Simulation summary

compound	case	method	remark	result
bare β-Si3N4(0001)	reaction WF5* → WF4* + F* (further dissociation; following WF6 → WF5* + F*; the grafted W is bonded to three N of the surface), 1.50 nm² cell	rev-vdW-DF2//r2SCAN+rVV10	not checked against measurements; the starting surface has a lower form	activation barrier 0.64 eV; reverse barrier 2.55 eV
silicon (100)-(2×1) surface whose dimers each carry one NH2 and one H, with NH2 always on the same side of the row	etch step (*Si)2(*SiH)Si(NH2) + HF(g) + H2O(g) → (*Si)2SiF(NH2) + *SiH2 + H2O(g) (HF breaking the Si-Si dimer bond, with H2O as the proton's relay), supercell cross-section 1.18 nm²	HSE06-D3(BJ)//r2SCAN+rVV10 with a ωB97M-V cluster correction	r2SCAN+rVV10 missed its lab check on barriers	activation barrier (from the adsorbed state) 2.22 eV
Cl-covered Ge(001)-2×1	reaction Ge2H6(g) + Cl* → GeH3* + GeH3Cl(g) (exchange with a surface group; the two bonds swap partners) at a surface Ge atom, 2.56 nm² cell	RPBE//r2SCAN+rVV10	not checked against measurements; a higher saddle may lie on the way; the saddle covers only a later part of the step	activation barrier (from the adsorbed state) 2.62 eV; transition-state energy (relative to the separated reactants) 2.77 eV; overall barrier (largest rise from any state to a later one, desorption included) 2.77 eV
H-covered Si0.5Ge0.5(100) surface (2×1, 1 H on each dimer atom)	etch step (*Ge)SiH3 + *Ge-H → *Ge + *Ge + SiH4(g) (SiH4 leaving, with a neighbour's H; once the site has reacted with 2 H2), at the Si atom initially coordinated to three H at 1.48, 1.48 and 1.49 Å and one Ge at 2.39 Å, breaking the 2.39 Å bond, 1.22 nm² supercell	HSE06-D3(BJ)//r2SCAN+rVV10 with a ωB97M-V cluster correction	r2SCAN+rVV10 missed its lab check on barriers; one random arrangement of the alloy	activation barrier 1.60 eV
hexagonal BN, one layer thick	reaction ZnEt2 → ZnEt* + Et* (dissociative adsorption), slab area 1.35 nm² per cell	r2SCAN+rVV10	this method missed its lab check on barriers	activation barrier (from the adsorbed state) 1.40 eV; transition-state energy (relative to the separated reactants) 0.91 eV; reverse barrier 0.10 eV; overall barrier (largest rise from any state to a later one) 1.40 eV
β-ZrF4(100)	ligand transfer F* + SiCl4 → Cl* + SiFCl3, which hands Cl to a top Zr atom (originally bonded to 6 F; already with 1 Cl in place of as many F), 1.54 nm² cell	RPBE//r2SCAN+rVV10	r2SCAN+rVV10 missed its lab check on barriers	activation barrier (from the adsorbed state) 1.16 eV; transition-state energy (relative to the separated reactants) 1.82 eV; reverse barrier (from the adsorbed products) 0.88 eV; overall barrier (largest rise from any state to a later one, desorption included) 1.82 eV
alpha-cristobalite SiO2 (101) surface bearing 4.9 F per square nanometre	ligand transfer F* + B(CH3)3 → CH3* + BF(CH3)2, which hands CH3 to a top Si atom (originally bonded to 3 O and 1 F), 1.63 nm^2 surface supercell	HSE06-D3(BJ)//r2SCAN+rVV10	r2SCAN+rVV10 missed its lab check on barriers	activation barrier (from the adsorbed state) 1.84 eV; transition-state energy (relative to the separated reactants) 1.52 eV; reverse barrier (from the adsorbed products) 2.13 eV; overall barrier (largest rise from any state to a later one, desorption included) 1.84 eV
clean AlN(11-20) surface	reaction B(C2H5)3(g) → B(C2H5)2* + C2H5* (dissociative adsorption; B(C2H5)2 goes to the N atom and C2H5 to the Al atom) at two bonded surface atoms (bare Al and bare N), slab area 1.07 nm² per cell	HSE06-D3(BJ)//r2SCAN+rVV10	r2SCAN+rVV10 missed its lab check on barriers	activation barrier (from the adsorbed state) 0.58 eV; transition-state energy (relative to the separated reactants) -1.92 eV; reverse barrier 0.43 eV
H-terminated 4H-SiC(0001) (one H per surface Si atom)	etch step (*C)3Si• + BCl3(g) → (*C)3SiCl + BCl2(g) (the dangling bond taking Cl from BCl3), supercell cross-section 0.98 nm²	RPBE//r2SCAN+rVV10	r2SCAN+rVV10 missed its lab check on barriers; on the hexagonally stacked one of this polytype's two terraces; semilocal DFT tends to lower or remove radicals' barriers	activation barrier (from the adsorbed state) 0.88 eV; transition-state energy (relative to the separated reactants) 1.01 eV; reverse barrier (from the adsorbed products) 0.31 eV; overall barrier (largest rise from any state to a later one, desorption included) 1.01 eV
Ru(10-10) with 1.1×10¹⁴ Cl/cm² on its terrace	etch step *RuOCl + *Cl → RuOCl2(g) (the Ru is an adatom, and takes Cl from the terrace), 0.92 nm^2 surface supercell	r2SCAN+rVV10	not checked against measurements; r2SCAN+rVV10's magnetism here may be an artefact	activation barrier 0.45 eV; reverse barrier (from the adsorbed products) 0.10 eV
(001)-oriented SnF4 surface	ligand transfer F* + AlCl2(CH3) → Cl* + AlFCl(CH3), which hands Cl to a top Sn atom (originally bonded to 6 F), 1.65 nm^2 surface supercell	HSE06-D3(BJ)//r2SCAN+rVV10	r2SCAN+rVV10 missed its lab check on barriers; a higher saddle may lie on the way	activation barrier (from the adsorbed state) 0.34 eV; transition-state energy (relative to the separated reactants) -0.80 eV; reverse barrier (from the adsorbed products) 0.80 eV; overall barrier (largest rise from any state to a later one, desorption included) 1.00 eV
GaF3(01-12) with one added GaF3 unit	ligand transfer F* + Si(CH3)4 → CH3* + SiF(CH3)3, which hands CH3 to the added Ga atom (originally bonded to 6 F), 2.01 nm² cell	HSE06-D3(BJ)//r2SCAN+rVV10	r2SCAN+rVV10 missed its lab check on barriers; a higher saddle may lie on the way; a surface atom is also pulled from its site; the barrier may be largely the molecule's release from another site; the saddle covers only part of the step; the saddle may be that of another motion	activation barrier (from the adsorbed state) 1.27 eV; transition-state energy (relative to the separated reactants) 0.33 eV; reverse barrier (from the adsorbed products) 2.50 eV
clean GaSb(110) surface	etch step (*Sb)2GaF → the surface without it + GaF(g) (GaF leaving; once the site has reacted with 1 HF), 1.58 nm^2 surface supercell	HSE06-D3(BJ)//r2SCAN+rVV10	not checked against measurements; a lower path may exist; it's only for a move to another site; the saddle may be that of another motion	activation barrier 1.68 eV; reverse barrier (from the adsorbed products) 1.10 eV; overall barrier (largest rise from any state to a later one, desorption included) 1.76 eV
clean NiO(100) surface	etch step SF4(g) → F (on 1 Ni) + SF3 (on 2 Ni and 1 O), with the surface's Ni-O parted (SF4 breaking its S-F bond), 1.38 nm^2 surface supercell	RPBE//r2SCAN+rVV10	not checked against measurements; no Hubbard U; the path starts from an adduct; the saddle covers only a later part of the step	activation barrier (from the adsorbed state) 0.39 eV; transition-state energy (relative to the separated reactants) 0.57 eV; overall barrier (largest rise from any state to a later one) 0.57 eV
bare Pt(111) surface	reaction F* + SiF3* → SiF4 (ligand's removal by a reducing agent's fragment; following SiF4 → SiF3* + F*; the grafted Si is bonded to one Pt of the surface), periodic surface cell, 1.07 nm²	RPBE//r2SCAN+rVV10	not checked against measurements; its electronic state is in doubt	activation barrier 0.17 eV; reverse barrier (from the adsorbed products) 0.11 eV
otherwise clean AlAs(110)	reaction C2H5* + H* → C2H6(g) (recombinative desorption) at two bonded surface atoms (Al-C2H5 and As-H), 1.36 nm² cell	ωB97M-V//r2SCAN+rVV10	r2SCAN+rVV10 missed its lab check on barriers; a higher saddle may lie on the way	activation barrier 1.54 eV; reverse barrier (from the adsorbed products) 1.83 eV